The (11-20) surface of LaCuS2 (P3m1) (8.1 Å film) was studied in DFT-HSE06, where its calculated smallest direct gap equals 2.938 eV.
Within DFT-HSE06, a (11-20)-oriented K6 O2 Se1 surface (P-31m, no. 162) (3.4-Å-thick slab) is found to have a calculated smallest direct gap of 1.648 eV.
Within r²SCAN+SOC, a (11-20)-oriented B1 In1 P2 surface (P3m1, no. 156) (5.4-Å-thick slab) is found to have a calculated smallest direct gap of 0.445 eV.
Within DFT-HSE06, P1 Rh1 Se1 (P213, no. 198) is found to have a calculated smallest direct gap of 2.148 eV.
Within TM, the (100) surface of Li2BaAs2 (I4/mmm) (9.0 Å film) is found to have a calculated smallest direct gap of 0.379 eV.
Within DFT-HSE06, a (100)-oriented In4 S3 Se3 surface (C2, no. 5) (19.6-Å-thick slab) is found to have a calculated smallest direct gap of 1.072 eV.
Within DFT-r2SCAN, a (11-20)-oriented Hg1 S2 Se1 Zn2 surface (P3m1, no. 156) (9.9-Å-thick slab) is found to have a calculated smallest direct gap of 1.698 eV.
Within DFT-HSE06, a (100)-oriented Hf1 Mg2 O4 surface (C2/m, no. 12) (5.3-Å-thick slab) is found to have a calculated smallest direct gap of 5.752 eV.
The (010) surface of Sr2Zn3O5 (Immm) (6.3 Å film) was studied in vdW-DF3-opt1, where its calculated smallest direct gap equals 1.146 eV.
Within HSE06+D3, a sheet of Pt3 S8 Sn1 (P2/m, no. 10) (3L) is found to have a calculated smallest direct gap of 2.337 eV.
a (11-20)-oriented Ca1 O6 Sn1 Te1 surface (P312, no. 149) (5.3-Å-thick slab) was studied in DFT-HSE06, where its calculated smallest direct gap equals 3.351 eV.
a (010)-oriented Al1 In4 P2 Sb3 surface (Cm, no. 8) (8.7-Å-thick slab) was studied in HISS, where its calculated smallest direct gap equals 1.751 eV.
a (11-20)-oriented Mg1 P2 Zn2 surface (P-3m1, no. 164) (9.8-Å-thick slab) was studied in DFT-HSE06, where its calculated smallest direct gap equals 1.404 eV.
Within DFT-PBEsol, a (100) film of I5 In4 Rb1 (≈11-Å-thick layer, film plane {310} in the underlying cubic frame, outermost In exchanged for Au) is found to have a calculated smallest direct gap of 1.587 eV.
a (11-20)-oriented In1 Sc1 Se2 surface (R3m, no. 160) (9.6-Å-thick slab) was studied in DFT-HSE06, where its calculated smallest direct gap equals 1.419 eV.
a (111)-oriented H6 Na2 Pd1 surface (Fm-3m, no. 225) (4.2-Å-thick slab) was studied in WC, where its calculated smallest direct gap equals 3.933 eV.